r²SCAN ΔSCF run on low-density non-crystalline InGaZnO₄ (mass density 4.75 g/cm³), O atom (neighbours Ga at 1.87 Å (which has 4 O), In at 2.15 Å (5 O), In at 2.26 Å (5 O), In at 2.27 Å (5 O); 2.49 Å from the defect) at interstitial H (charge -1; as H on metal; nearest metals In at 1.9 Å, In at 2.1 Å, In at 2.8 Å, In at 2.8 Å and Zn at 2.9 Å) (remark: not checked against measurements; a learned potential made the glass; the structure isn't a minimum in HSE06; usually not the lowest form at this charge; without the cell's charged background, about 0.2 eV higher per unit of positive charge) finished: core-level O 1s binding-energy shift (relative to its element's mean in the defect-free film) = 0.01 eV